| Crystal | Space group | Case | Functional | Remark | Result |
|---|---|---|---|---|---|
| OH⁻ attack on an Al(OH)2(H2O)-OAl(OH)2(H2O) cluster representing Al2O3 with Al–O bond rupture in aqueous medium | - | hydrolysis in 1 M etchant with 3 extra explicit solvent waters | LC-ωPBE-D3(BJ)/SMD//B3LYP-D4 | this method missed its lab check; the metal has fewer neighbors than in many solids, so may react far more easily than its film; the metal may hold too few waters; ωB97M-V's barriers on metals are below measured ones; forms with a further bridge, which can be much lower, were left out | ΔG‡ at 25 °C (maximum rise in G from the reactants or any prior minimum) 28.5 kJ mol⁻¹; log10 of the pseudo-first-order Eyring rate constant per bond in s⁻¹ at 25 °C and 1 mol/L etchant 7.8 |
| Ge–Si bond-breaking reaction of the SiGe model cluster GeH2(SiH3)-SiH3 with HO2⁻ (O–O bond retained) in water | - | 1 M etchant, +3 explicit H2O, direct reaction, no adduct formed | r²SCAN-D4/SMD//B3LYP-D4 | this method missed its lab check | relative Gibbs energy of the pre-reactive complex (25 °C, separated reactants as zero) 20.7 kJ mol⁻¹; relative Gibbs energy ΔG of the intermediate (bond cleaved, incoming group bound to the central atom, 25 °C, separated reactants as zero) 113.6 kJ mol⁻¹; Gibbs free energy change from the isolated reactants to the second transition state (hydrogen transfer) at 25 °C 106.0 kJ mol⁻¹; ΔG(separated reactants → product complex) at 25 °C 26.2 kJ mol⁻¹ |
| single gas-phase pair of neutral Cu and Pt atoms | - | lowest-energy electronic solution found | scalar-relativistic r²SCAN | - | gap from the lowest to the next electron configuration found with the atoms 0.35 Å apart 0.22 eV; gap from the lowest to the next electron configuration found with the atoms 0.4 Å apart 0.15 eV; gap from the lowest to the next electron configuration found with the atoms 0.45 Å apart 0.42 eV; gap from the lowest to the next electron configuration found with the atoms 1.4 Å apart 0.92 eV; gap from the lowest to the next electron configuration found with the atoms 1.5 Å apart 0.66 eV; gap from the lowest to the next electron configuration found with the atoms 1.6 Å apart 0.48 eV |
| gaseous Fe(CO)(NO)2⁻ | - | doublet, anion of: carbonyldinitrosyliron | ωB97X-D3(BJ) | - | zero-point energy 0.559 eV; lowest vibrational frequency in the harmonic approximation 62 cm-1; largest harmonic wavenumber 1974 cm-1 |
| amorphous oxide of In and Ga in the atomic ratio 1:1 | - | O atom (bonded to 2 In and 2 Ga at 1.86 to 2.37 Å), quenched sample no. 4, free of defects | LAK on r²SCAN geometries | such values missed their lab check; a learned potential made the glass | ¹⁷O quadrupolar coupling constant C_Q 2.93 MHz |
| gaseous TeCl(NHMe) | - | name: chloro(methylamido)tellurium | ωB97M-V without VV10//ωB97X-D3(BJ) | not checked against measurements | static isotropic electronic polarizability α_iso 11.5 Å³ |
| Ta((CH3)3CNH)(NH) adsorbed on N-terminated ε-TaN(10-11) | - | - | rev-vdW-DF2 | - | shortest Ta-N distance (adsorbate Ta, surface N) 2.21 angstrom; minimum Ta(ads)-Ta(surf) bond distance 2.77 angstrom; shortest N-Ta distance (adsorbate N, surface Ta) 2.06 angstrom; longest carbon-carbon bond length in the adsorbate 1.54 angstrom; longest Ta-N bond length in the adsorbate 2.17 angstrom; C–N bond length in the adsorbate 1.50 angstrom |
| amorphous In-Ga-Zn oxide (In:Ga:Zn = 2:1:1) | - | O atom (bonded to 1 In and 3 Zn; 3.94 Å from the defect) at interstitial H (charge +1; as a hydroxyl; nearest metals Zn at 2.5 Å, In at 2.6 Å, In at 2.7 Å, In at 2.9 Å and In at 3.2 Å) | LAK on r²SCAN geometries | such values missed their lab check; a learned potential made the glass | ¹⁷O quadrupolar coupling constant C_Q -2.39 MHz |
| amorphous In-Ga-Zn oxide (In:Ga:Zn = 2:1:2) | - | O atom (bonded to 1 In and 2 Ga at 1.88 to 2.31 Å), defect-free, quenched sample 1 | HSE06 on r²SCAN geometries | such values missed their lab check; a learned potential made the glass | ¹⁷O quadrupolar coupling constant C_Q 5.38 MHz |
| gaseous VH2⁺ | - | quintet, rearranged, cation of: vanadium dihydride | ωB97X-D3(BJ) | - | zero-point energy 0.393 eV |
| α-quartz SiO2 | - | complex formed by Mg at the Si position and N at the O position, charge +2, spin 1/2, about C1 symmetry, nucleus: Mg with 4 O at 1.82 to 2.14 Å, part of the defect, 2.88 Å from the atom with the most spin | DD-PBE0 on HSE06 geometries | - | atomic spin population (Voronoi partitioning) 0.004 electrons |
| HfSiO4 | I4_1/amd | Hf vacancy, charge +2, spin 1, about C2 symmetry, nucleus: Hf with 8 O at 2.11 to 2.29 Å, 4.23 Å from the atom with the most spin, mean of 2 alike | PBEsol on HSE06 geometries | the state is in doubt | atomic spin population (Voronoi partitioning) 0.000 electrons |
| NiCl2* + H* → NiCl* + HCl* on NiSi(111) (Ni/Si termination) | - | - | RPBE//rev-vdW-DF2 | the saddle is only one stage's, and another may be higher; a lower minimum lies just before the saddle; DFT didn't follow the whole path | energy barrier measured from the isolated adsorbed reactants 1.08 eV |
| BH2N(CH3)2* dissociation into N(CH3)2* and BH2* on Mo(111) | - | - | harmonic transition-state theory on r²SCAN+rVV10//rev-vdW-DF2 | the same calculation in rev-vdW-DF2 missed its lab check on barriers | log10 of the forward rate coefficient in s⁻¹ at 200 °C 7.6; log10 of the forward rate coefficient in s⁻¹ at 300 °C 8.7; log10 of the forward rate coefficient in s⁻¹ at 400 °C 9.4; log₁₀(k_−1/s⁻¹), reverse step, per site with θ = 1 for each reacting adsorbate, T = 300 °C 3.5; log10 of the reactive sticking coefficient at 300 °C 0.0 |
| H–Si(100)(2×1) with one Si–H bond per dimer atom | - | Br atom (bonded to Si of the surface; one of 2 alike) of reacted Br2 (split into 2 × Br (on Si)), adsorption density 0.85 nm⁻² | HSE06 ΔSCF on r²SCAN+rVV10 geometries | not checked against measurements; other products may be lower | Br 3d5/2 binding energy minus that of Br bonded to Br in gaseous Br2 -3.41 eV |
| single gas-phase pair of neutral As and Rh atoms | - | lowest-lying state found, measured from the free-atom dissociation limit | scalar-relativistic LDA | not checked against measurements | interaction energy at a separation of 1.3 Å 34.08 eV; interaction energy at a separation of 1.4 Å 18.55 eV; interaction energy at a separation of 1.5 Å 8.836 eV; interaction energy at a separation of 1.6 Å 2.804 eV; interaction energy at a separation of 1.8 Å -3.002 eV; interaction energy at a separation of 2 Å -4.628 eV |
| adsorbed CHOH on W(110) | - | - | RPBE//rev-vdW-DF2 | the same calculation in rev-vdW-DF2 missed its lab check; some starts fell apart, so it may be short-lived | energy of formation from CH4(g), H2O(g) and H2(g) 1.57 eV |
| orthorhombic Pca2_1 Hf0.5Zr0.5O2 with Al and Ce on 6.25% and 3.12% of the cation sites and compensating V_O on 1.56% of the O sites | - | fully relaxed, one Zr15Hf14Al2CeO63 special quasirandom structure (SQS), single-domain, x_1 along the long axis and x_3 along P, with P referenced to fluorite | r²SCAN+rVV10 | not checked against measurements | piezoelectric constant e33 -1.74 C/m²; piezoelectric constant e31 -1.51 C/m²; piezoelectric constant e32 -1.63 C/m²; piezoelectric constant e15 -0.22 C/m²; piezoelectric constant e24 0.70 C/m² |
| L12 TaIr3 | - | - | PBEsol + Boltzmann transport with electron-phonon scattering | the same calculation in r2SCAN missed its lab check | phonon contribution to the electrical resistivity at 295 K 7.87 uOhm cm; carrier mean free path of the electrons at 295 K, as the ρλ product over the electron-phonon resistivity 16.4 nm |
| an isolated pair of neutral Ge and Xe atoms | - | lowest electronic state found, classical scattering by the repulsive part of the potential, Xe striking Ge at rest, by laboratory energy | scalar-relativistic r²SCAN | not checked against measurements | Sn(E = 281 eV) 653 eV Å²; Sn(E = 842 eV) 1190 eV Å²; Sn(E = 2808 eV) 2200 eV Å²; Sn(E = 8423 eV) 3440 eV Å² |
| reaction hfac* + O* → CF3C(O)CC(CF3)O* + OH* on Ru(0001) | - | hfac: hexafluoroacetylacetonate | RPBE//rev-vdW-DF2 | a much lower path may exist | energy barrier measured from the isolated adsorbed reactants 1.57 eV |
| antipolar o-HfO2 (100) film (Pbca, freestanding, 6 cation layers thick) | - | indexing cell 10.0 Å × 5.2 Å × 5.0 Å, H2O uptake of 1 per 26 Å² per side | r²SCAN on r²SCAN+rVV10 geometries | not checked against measurements | E_rel w.r.t. monoclinic P21/c bulk and H2O(g) at 0 K 290.4 meV per cation; energy of the parent bulk crystal relative to the bulk monoclinic (P21/c) phase 44.1 meV per cation |
| reaction As(O)H(g) + e⁻ → AsO⁺(g) + H⁻(g) + e⁻ | - | - | r²SCAN-D4//ωB97X-D3(BJ) | not checked against measurements | Eth (thermochemical, 0 K) 10.26 eV |
| gas-phase DEA reaction SiI3 + e⁻ → SiI2 + I⁻ | - | - | CCSD(T)//ωB97X-D3(BJ) | not checked against measurements | Eth (thermochemical, 0 K) -1.48 eV |